When Fr2Ag2TiTe4 (C222) is calculated with DFT (PBEsol), the volume per atom is 35.0 A^3/atom. When NaBiTi2O6 (Imm2) is calculated with DFT (PBEsol), the ΔEf is -2.49 eV per atom. We ran HSE06 hybrid DFT on BeZn3Te4 (I-42m) and found that its theoretical minimum direct band gap is 2.731 eV. We ran r2SCAN meta-GGA on Zr2VMoGa2 (P-4m2) and found that its DOS within ~0.2 eV of EF is 0.632 states/eV per atom. When SrAgNiZn (R3m) (on the lattice of SrIrNiZn) is calculated with MS2, the DOS within ~0.2 eV of EF is 0.471 states/eV per atom and the average vF is 4.928 10⁵ m/s. When ordered Al0.5Ga0.5SiO3 (P31m) is calculated with r2SCAN meta-GGA, the static dielectric constant ε0 is 7.4. When Be3CdTe4 (P-43m) (on the lattice of Be3ZnTe4) is calculated with SCAN0, the theoretical Eg is 3.33 eV. When FePtO3 (R-3) is calculated with vdW-DF2 (remark: not the ground state; doubtful: it includes the strain energy of another functional's geometry), the ΔEf is -0.95 eV per atom. We ran DFT (PBEsol) on Mo3C2 (C2/m) and found that its volume per atom is 11.4 A^3/atom. When NaGeH3 (R3m) is calculated with HSE06 hybrid DFT, the ΔEf is -0.01 eV per atom. When In2SnS (I-42d) (+2.25% uniaxial strain along [110]) is calculated with r2SCAN meta-GGA (remark: without LO-TO splitting), the highest-frequency Γ mode without LO–TO splitting is 223 cm⁻¹. We ran r2SCAN meta-GGA on BaMg2N2 (P-3m1) (at 9 GPa) and found that its theoretical minimum direct band gap is 1.509 eV.